r2SCAN+rVV10 run on Ti2ZrN (Cmmm), neutral missing Zr atom, 36-atom cell, μ_i = μ_i(pure element) finished: E_form = 4.79 eV
DFT (PBEsol) run on spinel magnesium indium selenide, neutral Se self-interstitial, 28-atom cell, μ_i = μ_i(pure element) finished: E_form = 1.17 eV
r2SCAN+SOC run on Ru5MoW2Ta2 (P2/m), neutral Mo antisite on the Ru site (next to 6 Ru, 4 Ta and 4 W), 30-atom cell, μ_i = μ_i(pure element) (remark: doubtful: it includes the strain energy of another functional's geometry) finished: E_form = 0.05 eV
r2SCAN meta-GGA run on Ga4CuPt3Y2 (P-4m2), neutral Y self-interstitial, 30-atom cell, μ_i = μ_i(pure element) finished: E_form = 1.49 eV
BEEF-vdW run on Zn6MgSe5Te2 (R3m), neutral missing Zn atom (site 2 of 6), 42-atom cell, μ_i = μ_i(pure element) (remark: doubtful: it includes the strain energy of another functional's geometry) finished: E_form = 1.35 eV
MACE-MPA-0 (machine-learned potential) run on BiSc2O (P4/nmm), neutral missing O atom, 32-atom cell, μ_i = μ_i(pure element) finished: E_form = 6.26 eV
DFT (PBEsol) run on NbFeF6 (Fm-3m), neutral missing F atom, 32-atom cell, μ_i = μ_i(pure element) finished: E_form = 5.47 eV
vdW-DF2 run on Pt2Ta2HfS10 (P-1), neutral Hf self-interstitial, 30-atom cell, μ_i = μ_i(pure element) (remark: doubtful: it includes the strain energy of another functional's geometry) finished: E_form = -1.82 eV
PET-OMAD-S (machine-learned potential) run on MoSi3C4 (Pmm2), neutral Mo vacancy, 32-atom cell, from the pure elements finished: E_form = 1.94 eV
HSE06 hybrid DFT run on Al4InAs3Sb2 (Cm), neutral missing Sb atom (site 2 of 2), 30-atom cell, μ_i = μ_i(pure element) (remark: doubtful: it includes the strain energy of another functional's geometry) finished: E_form = 3.51 eV
MACE-MPA-0 (machine-learned potential) run on Y4TeSe2 (R-3m), neutral missing Se atom, 28-atom cell, μ_i = μ_i(pure element) finished: E_form = 3.97 eV
r2SCAN meta-GGA run on AlZn2AgAu4 (R-3m), neutral missing Au atom (8-fold site), 32-atom cell, μ_i = μ_i(pure element) finished: E_form = 0.58 eV